DFT results

optB88-vdW gives intermetallic TiNbAl6 [C2/m, No. 12] a D(E) averaged from about 0.2 eV below to about 0.2 eV above EF of 0.343 states/eV per atom.

PBE predicts that Ni3Sn2Bi2 [Cm] (+1% uniaxial strain along [100]) has a D(E) averaged from about 0.2 eV below to about 0.2 eV above EF of 0.511 states/eV per atom, an energy relative to the unstrained structure of 0.666 meV/atom and a uniaxial normal stress (compression negative) of 0.973 GPa.

r2SCAN predicts that MnP-type CrP has a D(E) averaged from about 0.2 eV below to about 0.2 eV above EF of 0.734 states/eV per atom.

MS2 predicts that Mo has a D(E) averaged from about 0.2 eV below to about 0.2 eV above EF of 0.588 states/eV per atom and an average Fermi velocity of 8.106 10⁵ m/s.

PBE gives intermetallic CuIn4 [I4/mmm, No. 139] (+1.5% [100] uniaxial strain) a D(E) averaged from about 0.2 eV below to about 0.2 eV above EF of 0.397 states/eV per atom, an energy relative to the unstrained structure of 0.587 meV/atom and a uniaxial normal stress (compression negative) of 0.547 GPa.

PBEsol gives ScAg3C [Pm-3m] a D(E) averaged from about 0.2 eV below to about 0.2 eV above EF of 0.828 states/eV per atom, a VRH shear modulus G of 41.83 GPa, a modulus of elasticity (Hill average) of 113.5 GPa, an elastic modulus C11 of 217.4 GPa, an elastic modulus C12 of 90.15 GPa and an elastic modulus C44 of 31.38 GPa.

PBE predicts that TcNBr [P-6m2] has a D(E) averaged from about 0.2 eV below to about 0.2 eV above EF of 0.805 states/eV per atom.

PBEsol gives Zr5C2N3 [R-3m] (+1.5% shear strain between [11-20] and [1-100]) a D(E) averaged from about 0.2 eV below to about 0.2 eV above EF of 0.236 states/eV per atom, an energy relative to the unstrained structure of 1.470 meV/atom and a τ of 2.570 GPa.

rev-vdW-DF2 gives 1T-PtSe2 [P-3m1] (+2% uniaxial strain along [0001]) a D(E) averaged from about 0.2 eV below to about 0.2 eV above EF of 0.194 states/eV per atom, an average Fermi velocity of 3.785 10⁵ m/s, an energy relative to the unstrained structure of 0.695 meV/atom and a uniaxial normal stress (compression negative) of 0.499 GPa.

r2SCAN predicts that AlB2-type ScB2 (+2% [11-20] uniaxial strain) has a D(E) averaged from about 0.2 eV below to about 0.2 eV above EF of 0.279 states/eV per atom, an average Fermi velocity of 6.275 10⁵ m/s, an energy relative to the unstrained structure of 5.975 meV/atom and a uniaxial normal stress (compression negative) of 9.431 GPa.

WC predicts that tantalum niobium molybdenum phosphide (Ta2NbMoP4) [P3m1, No. 156] ((0001) biaxial strain, ε∥ = +4.5%, ε⊥ = 0) has a D(E) averaged from about 0.2 eV below to about 0.2 eV above EF of 0.325 states/eV per atom, an energy relative to the unstrained structure of 74.42 meV/atom and an average of the two in-plane principal stresses (tension taken as positive) of 15.79 GPa.

GFN1-xTB (tight binding) gives SiGe2C [P-4m2] a D(E) averaged from about 0.2 eV below to about 0.2 eV above EF of 0.092 states/eV per atom.